Calculated properties

Cr in an interstitial position (Cr_i) in diamond cubic Si (charge +1, spin 5/2, about Td symmetry, nucleus: Cr with 10 Si at 2.47 to 2.76 Å, part of the defect and with the most spin) was studied in r²SCAN on HSE06 geometries, where its Voronoi atomic spin population ρ equals 3.732 electrons.
A P atom occupying a Si lattice site adjacent to a vacancy on the C sublattice (P_Si–V_C) in 4H-SiC (P63mc, no. 186) (4H polytype, charge +2, spin 1/2, on the quasi-cubic site of C and the quasi-cubic site of Si, about C3v symmetry, nucleus: Si with 3 C at 1.85 to 1.86 Å, 3.25 Å from the atom with the most spin, mean of 3 alike) was studied in PBEsol on HSE06 geometries, where its Voronoi atomic spin population ρ equals 0.074 electrons.
Within DD-PBE0 on HSE06 geometries, a B atom occupying a Si lattice site adjacent to a C atom occupying a N lattice site (B_Si–C_N) in β-Si3N4 (P63/m, no. 176) (charge +1, spin 1/2, on the N site with 3 Si at a mean 1.73 Å, about C1 symmetry, nucleus: Si with 3 N at 1.72 to 1.73 Å and 1 C at 1.88 Å, 1.88 Å from the atom with the most spin) is found to have a Voronoi atomic spin population ρ of 0.007 electrons.
An Al atom occupying a Si lattice site (Al_Si) in sinoite (Si2N2O) (charge +1, spin 1, about C1 symmetry, nucleus: Si with 1 O at 1.60 Å and 3 N at 1.70 to 1.77 Å, 1.77 Å from the atom with the most spin, mean of 2 alike) was studied in hybrid DFT (HSE06), where its Voronoi atomic spin population ρ equals -0.005 electrons, its integrated s spin density inside the atomic PAW sphere equals -0.003 electrons, its Np↑ − Np↓ in the atom's PAW sphere equals -0.009 electrons and its atomic d spin population ρd (PAW sphere) equals 0.002 electrons.
Within hybrid DFT (HSE06), a vacancy on the Ge sublattice (V_Ge) in zinc-blende Si0.5Ge0.5 (F-43m, no. 216) (an ordered alloy, charge -1, spin 1/2, about Cs symmetry, nucleus: Si with 3 Ge at 2.42 to 2.47 Å, 3.33 Å from the atom with the most spin) (remark: a lower, rearranged state exists; the state is in doubt; the ground state is unsure) is found to have a Voronoi atomic spin population ρ of 0.202 electrons, an integrated s spin density inside the atomic PAW sphere of 0.040 electrons and a Np↑ − Np↓ in the atom's PAW sphere of 0.059 electrons.
Within DD-PBE0 on HSE06 geometries, interstitial Au in monoclinic HfO2 (P21/c) (charge +2, spin 1/2, about Ci symmetry, nucleus: Au with 4 O at 2.09 to 2.10 Å and 2 Hf at 2.61 Å, part of the defect and with the most spin) (remark: this charge is never the stable one) is found to have a Voronoi atomic spin population ρ of 0.449 electrons.
A C atom occupying a Si lattice site (C_Si) in α-quartz SiO2 (P3221, no. 154) (charge +1, spin 1/2, about C1 symmetry, nucleus: Si with 4 O at 1.61 to 1.62 Å, 4.15 Å from the atom with the most spin) was studied in r²SCAN on HSE06 geometries, where its Voronoi atomic spin population ρ equals 0.000 electrons.